Computed values

HSE06 on r2SCAN geometries gives heavily aluminum-doped SiGe (F-43m, 1.5×10²¹ dopant atoms/cm³ on 6.25% of the silicon sites) (ordered-alloy model without spin-orbit coupling, periodic arrangement of neutral dopant atoms, undoped bulk r2SCAN cell dimensions) (remark: not checked against measurements) a Fermi energy measured down from the top of the valence band in the dopant-free host with as many holes and a uniform neutralizing background of 0.450 eV.
B3LYP-D4/C-PCM with no outer waters gives the aqueous [Ru(C6H15NO3)(H2O)3]³⁺ ion (octahedral, doublet, ligand bound by 2 alcohol OH and 1 amine N, protonated at alcohol O and coordinated alcohol O ×2; ligand, in any protonation state: triethanolamine) a distance from the most positive H to its bonded O atom of 0.975 Å, a zero-point vibrational energy of 804.8 kJ mol⁻¹ and a ligancy of Ru of 6.
ωB97M-V//ωB97X-D3(BJ) predicts that the gas-phase silylation Rh(hfac)(CO)2 + Si2H6 → Rh(SiH3)(CO)2 + SiH3OC(CF3)(CHC(CF3)(O)) (hfac: hexafluoroacetylacetonate) (remark: not checked against measurements) has a 298 K reaction enthalpy of 53.4 kJ mol⁻¹, a reaction free energy ΔG at 100 °C and 1 bar of 36.2 kJ mol⁻¹, a reaction free energy ΔG at 200 °C and 1 bar of 32.0 kJ mol⁻¹, a reaction free energy ΔG at 300 °C and 1 bar of 27.9 kJ mol⁻¹ and a reaction free energy ΔG at 400 °C and 1 bar of 23.9 kJ mol⁻¹.
LAK on r2SCAN geometries gives an O atom (bonded to 1 In, 1 Ga and 1 Zn; 3.12 Å from the defect) at an O vacancy holding one H (charge +1; as H on metal; the missing O was bonded to 2 In and 2 Zn; nearest metals Zn at 2.0 Å, Zn at 2.0 Å, In at 2.1 Å, Zn at 3.2 Å and Ga at 3.3 Å) in amorphous InGaZnO4 quenched at 270 K/ps (remark: such values missed their lab check; a learned potential made the glass; includes a lasting rearrangement of the glass) a ¹⁷O quadrupole coupling C_Q (eQV_zz/h) of 4.41 MHz.
hybrid DFT (HSE06) predicts that a germanium dopant on a magnesium site in MgAl2O4 spinel [Fd-3m, #227] (remark: the host's gap may be too narrow) has a charge-state transition level (2+/0) referenced to the VBM of 4.60 eV and a charge-state transition level (2+/0) under the CBM of 2.58 eV.
RPBE on r2SCAN+rVV10 geometries predicts that a short-circuited Al(111)/wurtzite Al0.67Sc0.33N(0001)/Al(111) capacitor (8 cation planes thick, ordered alloy with zigzag chains of the rarer cation, fcc Al strained to fit the film, abrupt single-domain model, with 2/3 N added for each outermost cation at its top interface, polarized toward the top interface) (remark: not checked against measurements; an electrode reconstructed; an electrode reconstructed in the reference capacitor) has an n-type Schottky barrier shift at the top interface with respect to the stoichiometric case of -0.14 eV.
PBE0-D3(BJ)//ωB97X-D3(BJ) gives the pre-reaction adduct Mo(CO)5·HOSiH2OSiH2OH that goes on to form MoH(OSiH2OSiH2OH)(CO)5 in the gas phase (singlet; second reactant: a molecular model of a pair of neighbouring silanols; surface modeled: silica) (remark: not checked against measurements) a ΔH(298 K) relative to separated reactants of -92.2 kJ mol⁻¹.
PBEsol (partly with r2SCAN force constants) + T-matrix and Boltzmann transport predicts that an arsenic dopant on a carbon site in 4H-SiC (polytype 4H, site C_h, q = +1, N_def = 1E20 cm^-3, carrier scattering excluded) (remark: the same calculation in r2SCAN missed its lab check on dopants that give free carriers) has an average phonon-defect relaxation rate 1/τ at 2 THz, mass mismatch only of 0.48 ns⁻¹, an average phonon-defect relaxation rate 1/τ at 3 THz, mass mismatch only of 3.2 ns⁻¹, an average phonon-defect relaxation rate 1/τ at 4 THz, mass mismatch only of 16 ns⁻¹, an average phonon-defect relaxation rate 1/τ at 6 THz, mass mismatch only of 240 ns⁻¹, an average phonon-defect relaxation rate 1/τ at 8 THz, mass mismatch only of 87 ns⁻¹ and an average phonon-defect relaxation rate 1/τ at 12 THz, mass mismatch only of 67 ns⁻¹.
HSE06 on r2SCAN+rVV10 geometries predicts that polar orthorhombic (Pca21) ZrO2 with Zn on 6.25% of the cation sites and compensating vacancies on 3.12% of the O sites (stress-free, one quasi-random Zr30Zn2O62 cell, uniform polarization reversal through the tetragonal structure) has a calculated bandgap (at the transition state) of 5.2 eV.
DFT (r2SCAN) gives O_i defect in amorphous In-Zn oxide, cation ratio In:Zn = 1:5 (remark: a learned potential made the glass; not checked against measurements, and a related check on crystals missed) a spread (1σ) of the 0/-2 defect transition level over sites of 0.21 eV and a standard deviation over sites of the (0/-2) transition level above the valence band maximum of 0.16 eV.
optB88-vdW//rev-vdW-DF2 predicts that the reaction Al(N(CH3)2)2(Me-amd)* → Al(N(CH3)2)2* + Me-amd* on Al-terminated RuAl(100) (Me-amd: N,N'-dimethylacetamidinate) (remark: this method puts whole depositions too far uphill) has a surface reaction energy ΔE, each adsorbate in its own cell of -0.20 eV.
hybrid DFT (HSE06) gives a Si dangling bond (backed by three Si, a centre of the Pb family) near the interface of SiO2 on Si(001), model 2 (1.1 Å on the silicon side of interface no. 1) (remark: one site in one model; one charge is only metastable; this method failed its lab check) a Fermi energy relative to the Si VBM at which charge states +1 and 0 are equally stable of -0.08 eV, a thermodynamic transition level (+1/0), energy below the conduction band minimum of Si of 1.21 eV, a trap energy E_T − E_V for the +1/0 transition, with respect to the a-SiO2 valence band of 3.68 eV and a separation between the amorphous SiO2 conduction-band edge and the +1/0 trap level, E_C − E_t of 3.79 eV.
r2SCAN+rVV10//rev-vdW-DF2 gives the sublimation Ga2(OtBu)2(Me)2Cl2(s) → Ga2(OtBu)2(Me)2Cl2(g) (molecular crystal, space group P21/c, Z = 2 in the primitive cell) (remark: the same calculation in rev-vdW-DF2 missed its lab check on differences between like compounds) an energy of sublimation in the static-lattice approximation of 105.7 kJ mol⁻¹ and a molar enthalpy of sublimation at T = 298 K, taken as the electronic sublimation energy minus 2RT of 100.7 kJ mol⁻¹.
DFT (r2SCAN) predicts that a phosphorus dopant on an aluminum site in alpha-Al2O3 (charge -4, atom: P with 2 O at 1.81 to 2.05 Å and 2 Al at 2.23 to 2.27 Å, part of the defect) has a ground-state q_Bader(P) of -0.67 e.
PBE0-D3(BJ)//ωB97X-D3(BJ) predicts that dissociative electron capture by gaseous CoBr3 to give CoBr2⁻ and atomic bromine (remark: not checked against measurements) has a thermodynamic threshold (T = 0 K) of -1.06 eV.
transition-state theory on ωB97M-V//r2SCAN+rVV10 predicts that the reaction Ru(chd)(CO)2* + H2 → Ru(chd)(CO)2(H2) (which leaves the surface) on methylated amorphous SiO2 (a model of SiOCH), with 2.8 Si-CH3 and 1.4 OH per nm², carrying the product of Ru(chd)(CO)3 → Ru(chd)(CO)2* + CO (surface cell area 1.45 nm², p = 10 Pa) (remark: not checked against measurements; one patch of a glass that a learned potential made; the slab may have a lower form) has an Arrhenius activation energy for reaction from the adsorbed state (250 °C) of 0.40 eV, a log10 of the rate constant from the adsorbed state in s⁻¹ at 250 °C of 8.2, a log10 of the rate constant of the reverse reaction in s⁻¹ at 250 °C of 8.1 and a log10 of the probability of reaction per gas-surface collision at 250 °C of -3.9.
PBEsol on r2SCAN+rVV10 geometries predicts that a shorted FeCAP made of (001)-oriented Pca21 Hf0.5Zr0.5O2 and W(110) electrodes (8-cation-layer ordered-alloy film, bcc-W electrodes strained to the film lattice, monodomain, sharp interfaces, P relative to cubic fluorite, top interface with 1/2 extra O per terminal cation) (remark: not checked against measurements; such voltages were far off in lab checks, mostly with the wrong sign) has a V_bi at D = 0 (top electron barrier minus bottom) of -0.15 V.
RPBE//rev-vdW-DF2 predicts that ZnCl* → Zn* + Cl* on Ru(0001) (remark: this method puts whole depositions too far uphill) has a surface reaction energy ΔE, each adsorbate in its own cell of -0.12 eV.
DFT (r2SCAN) gives P42/nmc HfO2 containing 6.25 cation% Gd, 6.25 cation% Sc and compensating vacancies on 3.12% of O sites (zero external stress, random alloy modelled by one Hf28Gd2Sc2O62 SQS) (remark: the same calculation in r2SCAN+rVV10 missed its lab check; the tetragonal cell is distorted, and is tetragonal only on average) an energy relative to the polar orthorhombic Pca2_1 phase of -6.0 meV per formula unit.
r2SCAN on r2SCAN+rVV10 geometries gives substitutional aluminum at the Hf site in the 180° polarization domain wall lying on (010) in Pca2_1 Hf0.5Zr0.5O2 (with the tetragonal pattern reversed and the polar layers in register, which is locally Pbca, cations ordered in planes that alternate along c, at +1% biaxial strain across the polar axis, charge -1, defect at (0, 0, 0) of the non-polar parent's cell, one defect per 53 Å² of wall, wall moving with oxygen crossing the cation plane) (remark: not checked against measurements) a ΔE‡ for motion of the undefected domain wall, same area of wall of 0.820 eV.
r2SCAN + T-matrix and Boltzmann transport gives a boron dopant on a magnesium site in rock-salt MgO (defect charge -1, B in a relaxed off-site position, scattering by free carriers excluded, 1e20 defects per cm³) (remark: this method missed its lab check on dopants that give free carriers; the defect's scattering is probably a little low) a ⟨τ_ph-def⁻¹⟩ at 2 THz (IFC perturbation only) of 1.2 ns⁻¹, a ⟨τ_ph-def⁻¹⟩ at 3 THz (IFC perturbation only) of 9.7 ns⁻¹, a ⟨τ_ph-def⁻¹⟩ at 4 THz (IFC perturbation only) of 140 ns⁻¹, a ⟨τ_ph-def⁻¹⟩ at 6 THz (IFC perturbation only) of 190 ns⁻¹, a ⟨τ_ph-def⁻¹⟩ at 8 THz (IFC perturbation only) of 170 ns⁻¹ and a ⟨τ_ph-def⁻¹⟩ at 12 THz (IFC perturbation only) of 210 ns⁻¹.
B2GP-PLYP-D3(BJ)//ωB97X-D3(BJ) predicts that the gas-phase ion-pair formation e⁻ + Zr(NH2) → Zr⁺ + NH2⁻ + e⁻ (remark: not checked against measurements; a ground state's spin is unsure; spin-contaminated; an atom's spin-orbit lowering may be too small) has a thermodynamic threshold (T = 0 K) of 9.80 eV.
B3LYP-D4/C-PCM predicts that the first intermediate in the aqueous cleavage of the Si-O bond of Si(OH)3-OSi(OH)3 (a cluster model of SiO2) by water (helped by H2SO4) (3 further explicit waters, etchant at 1 mol/L, its parts already together, associative path; at this point: adduct) has a silicon–oxygen separation along the bond to the leaving group of 1.652 Å.
r2SCAN+rVV10 predicts that Al0.67Sc0.33N in the flat-layer P6_3/mmc-type hexagonal structure (planarity imposed), 16.7% of cation sites occupied by Gd (zero external stress, random alloy modelled by one Al24Sc16Gd8N48 SQS) (remark: not checked against measurements) has an energy relative to the wurtzite phase of 111.8 meV per formula unit.